Computed values

* a parallel bilayer of WSe2 in AbA BcB stacking, under a vertical pressure of 1 GPa, sites lettered from the bottom, anions in capitals: optB86b-vdW (remark: not checked against measurements) valence band edge referenced to the upper vacuum level -5.149 eV, CBM vs. vacuum (top surface) -3.857 eV
* Si(111), with one Cl on each top Si atom, after replacing 7.8 Cl per nm² by F, removal of one surface atom as SiF2(g), 1.15 nm² cell: rev-vdW-DF2//r2SCAN+rVV10 (remark: not checked against measurements; an upper bound) E$_{removal}$ (easiest site found, any ligands from the surface) 4.36 eV
* bixbyite indium oxide (space group Ia$\bar{3}$), palladium atom occupying an indium lattice site (Pd$_{\mathrm{In}}$), S$_6$ site of the In sublattice, net charge +1: HSE06 hybrid DFT d(Pd–O) for the 6 closest O atoms 2.02 Å, Pd–O bond-stretching force constant (6 nearest O neighbours) 7.8 eV/Å²
* Al$_3$Ni$_2$ (space group P$\bar{3}$m1), stoichiometric composition: RPBE + transition-state theory with r2SCAN vibrations (remark: the same calculation in r2SCAN missed its lab check on diffusion in compounds; leaves out a mechanism that could be faster; a lower path may exist) local Arrhenius slope −k$_B$ ∂ln D/∂(1/T) at 300 °C for net-transport, non-tracer D of whole formula units within the basal plane 3.09 eV, log10 D of whole formula units (D in cm²/s, net transport, not tracer) at 100 °C, perpendicular to the c axis -42.7, log10 D of whole formula units (D in cm²/s, net transport, not tracer) at 300 °C, perpendicular to the c axis -28.2, log10 D of whole formula units (D in cm²/s, net transport, not tracer) at 400 °C, perpendicular to the c axis -24.1
* unsupported (111) nanosheet comprising 5 cationic layers of m-HfO$_2$ (P21/c), NH$_3$ coverage of 3 per 49 Å² on each side: PBEsol on r2SCAN+rVV10 geometries (remark: not checked against measurements) surface formation energy (mean of both faces, relative to the crystal and free NH3 at 0 K) 0.34 J/m², relative energy ΔE taking the bulk m-phase (P21/c) and isolated NH$_3$ at 0 K as zero 104.4 meV per cation, ΔE$_{ads}$ per NH$_3$ vs. the bare slab (exothermic if negative) -1.069 eV
* an isolated pair of neutral Zr and Lu atoms, lowest electronic state found, spin-unrestricted: scalar-relativistic r2SCAN number of excess majority-spin electrons at a distance of 1.4 Å 3, number of excess majority-spin electrons at a distance of 1.5 Å 3, number of excess majority-spin electrons at a distance of 1.6 Å 3, number of excess majority-spin electrons at a distance of 1.8 Å 1, number of excess majority-spin electrons at a distance of 2 Å 1, number of excess majority-spin electrons at a distance of 2.2 Å 3
* non-crystalline SiO$_2$ with 4.1 surface OH groups per square nanometer, bis(ethylcyclopentadienyl)ruthenium adsorbed on a full inhibitor layer of 1,3-dimethylimidazol-2-ylidene (bound by IMe + H* → C5H9N2*; 0.7 per nm²), 1.45 nm² surface unit cell, gas-phase pressure of 10 Pa: transition-state theory on HSE06-D3(BJ)//r2SCAN+rVV10 (remark: not checked against measurements; one patch of a glass that a learned potential made; the slab has a lower form; with estimated vibrations) log₁₀ of the equilibrium fractional surface coverage of the undissociated molecule at 250 °C, reactions excluded -4.2
* alpha-cobalt, substitutional tungsten atom (W$_{\mathrm{Co}}$): RPBE solute local moment -0.6 μB, defect-induced magnetic moment change ΔM -5.1 μB
* amorphous form of Ga$_2$O$_3$, O atom (bonded to 3 Ga; 3.38 Å from the defect) at interstitial H (charge +1; as a hydroxyl; nearest metals Ga at 2.3 Å, Ga at 2.3 Å, Ga at 2.8 Å, Ga at 2.8 Å and Ga at 3.2 Å): r2SCAN meta-GGA (remark: not checked against measurements; a learned potential made the glass; without the cell's charged background, about 0.2 eV higher per unit of positive charge; with the core hole its sign may differ) initial-state O 1s core-level shift (CLS) from the mean O binding energy in the defect-free film 0.41 eV, initial-state contribution to the O 1s binding energy shift, referenced to the same atom with no defect present 0.10 eV
* silver (space group Fm$\bar{3}$m), Ru solute atom at an Ag lattice site, coherent TB on (111),: r2SCAN meta-GGA (remark: this method missed its lab check) Δγ per 1% of sites (dilute random solution estimate) 2.7 mJ/m²
* bare W(110), reaction HfCp(NMe2)3 → C11H22HfN3* + H* (by C-H scission; HfCp(NMe2)3 = (cyclopentadienyl)tris(dimethylamido)hafnium) at a full inhibitor layer of acetylacetone (enol) (bound by Hacac → C5H7O2* + ½ H2; 2.7 per nm²), 1.48 nm² cell: r2SCAN+rVV10 (remark: not checked against measurements; a product has no bond to the surface, and might desorb) reaction energy from the separated reactants to the adsorbed products 0.38 eV
* NiSi2, (111) surface, fluorite structure, unreconstructed, terrace ending in a whole Si-Ni-Si layer: r2SCAN+rVV10 on rescaled PBEsol geometries (remark: not checked against measurements) surface formation energy 1.36 J/m²
* amorphous In-Ga-Zn oxide (In:Ga:Zn = 3:1:2), Zn atom (bonded to 4 O; to 5 O without the defect; 2.20 Å from the defect) at an O vacancy (charge +2; the missing O was bonded to 1 In and 3 Zn; nearest metals Zn at 2.2 Å, In at 2.3 Å, Zn at 2.5 Å, Zn at 2.5 Å and Zn at 3.4 Å): HSE06 on r2SCAN geometries (remark: such values missed their lab check; a learned potential made the glass) ⁶⁷Zn quadrupole coupling C_Q (eQV_zz/h) 25.7 MHz
* H-covered Ru(0001) (θ = 1 ML, fcc sites), Ru atom (in HO4Ru; bonded to 4 O) of reacted RuO4 (turned into HO4Ru (with H from the slab, on Ru)), 0.99 nm⁻² coverage: r2SCAN ΔSCF on r2SCAN+rVV10 geometries (remark: its lab check passed, but had no case like this; other products may be lower; less sure for a transition metal in a compound) Ru 3d5/2 BE (vs. E$_F$, one-point calibration to experiment) 282.83 eV, ruthenium 3d5/2 core-electron binding energy shift (ΔCEBE) from the same level in the substrate 2.84 eV, Ru 3d5/2 XPS shift due to initial-state effects, measured from the substrate's own peak 2.76 eV, Ru 3d5/2 core-level shift from the substrate line (final-state part only) 0.08 eV
* vacant O site near the boundary between non-crystalline Al$_2$O$_3$ and non-crystalline In$_3$GaZn$_2$O$_8$, 4.2 Å deep in the a-Al$_2$O$_3$ layer measured from interface 2, bonded to 3 Al: TASK (remark: one site in one model; not converged with the cell's size; an unsure charge correction; a lower structure may be missing; the same calculation in HSE06 missed its lab check) effective correlation energy U for defect charge q = +1 -0.59 eV
* interfacial Pd in the Cu(111)/Ti-TiN(111) coincidence interface (Ti-terminated TiN), substitution at the most open Cu site, coverage one solute per 0.66 nm², 4 and 3 surface cells matched, relative rotation 30°, TiN strained -2.4% and -2.4%: r2SCAN meta-GGA (remark: not checked against measurements; an idealized interface, with no sites tried inside the TiN) solute segregation energy, referenced to a substitutional site in bulk Cu (negative values favour segregation) -0.26 eV
* perovskite SrTiO$_3$ supercell of 4 formula units with 2 Sr replaced by Nd and another 1 Sr removed, lowest-energy config. found, zero-stress cell, s.g. Cm, pc axes a ≤ b ≤ c, monodomain, const. strain, 0 K: DFT (PBEsol) (remark: the same calculation in r2SCAN+rVV10 missed its lab check; the cell is polar, so this may be a frozen ferroelectric's response; omits the quantum motion that keeps real SrTiO3 non-polar) a-axis relative permittivity between −1 and +1 MV/cm 168, P$_{ind}$ along a at 1 MV/cm 14.79 μC/cm², energy storage density at 1 MV/cm along the a axis 5.28 J/cm³
* reaction SiF* → F* + Si* on Si/Ti-terminated C54-TiSi2(131) (axes a < b < c): optB88-vdW//rev-vdW-DF2 (remark: not checked against measurements) Δ$_r$E for separately adsorbed species -0.91 eV
* aqueous [MnF2(OH)(H2O)]⁻, distorted tetrahedral, sextet: ωB97M-V/SMD//B3LYP-D4 with no outer waters highest occupied orbital eigenvalue ε$_H$ -8.645 eV, E(LUMO) (may correspond to a diffuse state) 0.706 eV, Gibbs energy of solvation in a continuum solvent -338.7 kJ mol⁻¹, molecular dipole moment referenced to the center of mass 8.69 D
* low-density a-InGaZnO$_4$ (ρ = 4.75 g/cm³), O atom (bonded to 1 Ga and 2 Zn; 2.66 Å from the defect) at an O vacancy holding two H (charge 0; as two H on metals; the missing O was bonded to 1 In and 3 Zn; nearest metals Zn at 1.9 Å, In at 2.0 Å, Zn at 2.1 Å, Zn at 2.9 Å and Zn at 3.1 Å): HSE06 on r2SCAN geometries (remark: such values missed their lab check; a learned potential made the glass) ¹⁷O quadrupolar coupling constant C_Q 5.36 MHz
* hydroxylated monoclinic-phase ZrO$_2$ ($\bar{1}$11), bridging OH site density 4.5 per nm², reaction O-H* + O-Hf(NEtMe)3* → (O)2Hf(NEtMe)2* + HNEtMe (later ligand exchange; following O-H* + Hf(NEtMe)4 → O-Hf(NEtMe)3* + HNEtMe; the grafted Hf is bonded to two O of the surface), 1.33 nm² surface cell: RPBE//r2SCAN+rVV10 (remark: r2SCAN+rVV10 missed its lab check on barriers; other bonds change too) overall reaction barrier, maximum energy rise from any state to a subsequent state, including product desorption 0.69 eV
* one Cu interstitial in organosilicate glass (SiCOH) with one CH3 per Si, q = +2 e, Fermi level in mid-gap, arithmetic mean over the global-minimum sites of the cells: DD-PBE0 on r2SCAN geometries (remark: not checked against measurements; the glass is a bond-switching model) solution energy relative to a free Cu atom 1.09 eV
* In-Ga-Zn oxide (amorphous, 1:4:1 metal atomic ratio), Ga atom (bonded to 6 O; to 5 O without the defect; 3.87 Å from the defect) at an O vacancy holding one H (charge -1; as H on metal; the missing O was bonded to 1 In and 2 Ga; nearest metals Ga at 1.7 Å, In at 1.8 Å, Ga at 2.3 Å, Ga at 3.2 Å and Ga at 3.3 Å): HSE06 on r2SCAN geometries (remark: such values missed their lab check; a learned potential made the glass; metals trap two of the electrons, and in HSE06 such forms are almost never as stable as charge +1; the sign means little, as η is near 1) ⁷¹Ga quadrupolar coupling constant C_Q -13.4 MHz
* an isolated pair of neutral P and Y atoms, lowest electronic state found, spin-unrestricted: scalar-relativistic CCSD(T) (remark: less sure, as one determinant describes the pair poorly; unlike r2SCAN's) number of excess majority-spin electrons at a distance of 1.4 Å 0.00
* amorphous In-Ga mixed oxide with a molar In-to-Ga ratio of 2:1, O atom (bonded to 3 In; 3.03 Å from the defect) at an O vacancy (charge +2; the missing O was bonded to 1 In and 2 Ga; nearest metals Ga at 2.1 Å, In at 2.4 Å, Ga at 2.6 Å, In at 3.3 Å and In at 3.3 Å): r2SCAN meta-GGA (remark: not checked against measurements; a learned potential made the glass; without the cell's charged background, about 0.2 eV higher per unit of positive charge; with the core hole its sign may differ) initial-state O 1s core-level shift (CLS) from the mean O binding energy in the defect-free film -0.08 eV, initial-state contribution to the O 1s binding energy shift, referenced to the same atom with no defect present 0.33 eV
* the reaction SiI2CH3* → CH3* + SiI2* on Si-terminated TaSi2(10-12): harmonic transition-state theory on optB88-vdW//rev-vdW-DF2 (remark: the same calculation in rev-vdW-DF2 missed its lab check on barriers) log10 of the forward rate constant in s⁻¹ at 200 °C 1.1, log10 of the forward rate constant in s⁻¹ at 300 °C 3.1, log10 of the forward rate constant in s⁻¹ at 400 °C 4.5, log10 of the site-normalized backward rate constant in s⁻¹ at unit coverages, 300 °C 5.2
* P42/nmc tetragonal ZrO$_2$, La on 12.5% of cation sites, compensating O vacancies on 3.12% of O sites, lattice-matched to the polar phase's (111) plane under +2% biaxial strain, own minimum-energy orientation, cation disorder from a single Zr$_{28}$La$_4$O$_{62}$ SQS: r2SCAN+rVV10 (remark: not checked against measurements; the tetragonal cell is distorted, and is tetragonal only on average) mean optical dielectric constant 4.93
* gas-phase reaction Sr(guan)2 → Sr(guan) + guan, guan: N,N'-diisopropyl-2-dimethylamidoguanidinato: a collision-limit estimate on r2SCAN-D4//PBE0-D3(BJ) (remark: not checked against measurements) upper bound on log10(k∞/s⁻¹) at 200 °C -19.4, upper bound on log10(k∞/s⁻¹) at 300 °C -12.2, upper bound on log10(k∞/s⁻¹) at 400 °C -7.2
* tetragonal (P4mm) BaTiO$_3$(001) sandwiched between SrO-terminated SrRuO$_3$(001) electrodes under short-circuit conditions, 17 cation planes thick, ending in TiO2, at -3% biaxial strain, cubic perovskite SrRuO3 strained to fit the film, abrupt single-domain model, at the interface that the polarization points away from: r2SCAN+rVV10 (remark: not checked against measurements) distance between the film's outermost cation plane and the first electrode plane 2.05 Å, electrode rumpling (first atomic layer) 0.16 Å, Bader charge per unit area of the electrode half nearer the interface 1.97 e/nm², Bader atomic charge averaged over the film's outermost O atoms -1.30 e, maximum vertical offset Δz of the film's O from its outermost cations (positive toward the electrode) 0.17 Å
* tetragonal PbTiO3 (space group P4mm), Mg on Ti's site: DD-RSH-CAM (remark: may be too deep) zero-phonon energy for electron capture at a centre of charge -1 3.24 eV, relaxation energy for electron capture in charge state -1 1.06 eV, ⟨ħω⟩ (e⁻ capture, initial q = -1) 42 meV, lower-bound estimate of the Huang–Rhys parameter S for electron trapping in charge state -1 25.5, classical electron capture barrier for charge state -1 1.11 eV, E$_{em}$ (radiative e⁻ capture, initial charge -1) 2.17 eV
* Al in place of an interfacial Sc atom in the Al$_3$Sc(111)/Ti(0001) coincidence cell, one antisite per 0.87 nm² of interface, 1:4 surface-cell match, rotation angle 0°, Ti under -1.6% and -1.6% in-plane strain: DFT (PBEsol) (remark: the same calculation in r2SCAN missed its lab check; an idealized interface, with no sites tried inside the Ti; the conductor would break within itself first) Rice–Wang change in W$_{sep}$ per antisite atom for the antisite on the Ti-side fracture surface (negative if embrittling) 1.43 eV
* gaseous GaF3(OH2): PBE0-D3(BJ) smallest Ga-F interatomic distance, central atom to ligand 1.729 Å, longest Ga–F coordination distance at the Ga center 1.744 Å, Ga-O bond distance, center to ligand 2.042 Å, intrinsic atomic orbital (IAO) charge of the central Ga atom 1.52 e, QTAIM charge on the central Ga 2.10 e